{"formula": "amorphous indium gallium zinc oxide with an atomic ratio of In:Ga:Zn = 1:1:4", "case": "O atom (bonded to 1 Ga and 2 Zn at 1.84 to 2.01 Å), defect-free, melt-quenched sample 5", "xc": "r2SCAN", "remark": "such values missed their lab check; a learned potential made the glass", "quadrupole coupling C_Q of ¹⁷O [MHz]": 5.28, "field-gradient asymmetry η": 0.81}
{"formula": "polar orthorhombic HfO2", "sg": "Pca2_1, #29", "case": "Ti_Hf center, charge +2, spin 1, about C1 symmetry, nucleus: Hf with 7 O at 2.09 to 2.21 Å, 2.17 Å from the atom with the most spin", "xc": "HSE06", "remark": "hardly checked against measurements for such a metal; a lower, rearranged state exists; the electron may be partly the host's own; the isotropic part lacks core polarization", "isotropic ¹⁷⁷Hf hyperfine coupling a [MHz]": -9.81, "axial ¹⁷⁷Hf hyperfine coupling b (A∥ = a + 2b) [MHz]": -0.40}